DFT results

| crystal | case | functional | remark | Em of the substitutional Ti–Mo vacancy pair along [1̄11] [eV] | Em of the substitutional Ti–Mo vacancy pair along [11̄2] [eV] |
|---|---|---|---|---|---|
| Ti diffusion along the coincidence interface of Mo(110) with Ti-terminated TiN(111) | matched at 14:13 surface cells, rotated by 0.8°, TiN strained by 0.2% and -2.7% | r²SCAN | this method missed its lab check; an idealized interface | 1.47 | 1.47 |